Calculated properties

(101) surface of α-cristobalite SiO₂ with 4.9 Q³ silanols/nm², band of the symmetric Si-C stretch of CH3 bonded to Si (mixed with the Si-O stretch of O bonded to C and Si; motion of the slab's own bonds; one mode per cell) at the reacting site after the step O-H* + SiMe3(OMe) → O-SiMe2(OMe)* + CH4, computational cell 1.6 nm² in area | r2SCAN+rVV10 (remark: not checked against measurements; the product may have lower forms; less sure, as it couples to atoms that were held) | infrared intensity (per cell, field normal to the surface): 2.3 km/mol